Calculated properties

Fe3CoB4 [Pm, No. 6], uniaxially strained by +1.5% along [010] by PET-OMat-S (machine-learned potential) → energy relative to the unstrained cell 1.705 meV/atom, uniaxial stress, positive in tension 4.425 GPa
wurtzite InN [P63mc], +1% biaxial strain in the (0001) plane by PBE0 (remark: doubtful: it includes the strain energy of another functional's geometry) → energy relative to the unstrained cell 1.380 meV/atom
Ti6GaAs [P-6m2, No. 187], +2% biaxial strain parallel to (0001), zero out-of-plane strain by SevenNet-l3i5 (machine-learned potential) → energy relative to the unstrained cell 11.05 meV/atom, mean in-plane stress, positive in tension 5.157 GPa
tetragonal rutile SnO2, +3% biaxial strain parallel to (001), zero out-of-plane strain by DFT (PBE) (remark: doubtful) → energy relative to the unstrained cell 21.00 meV/atom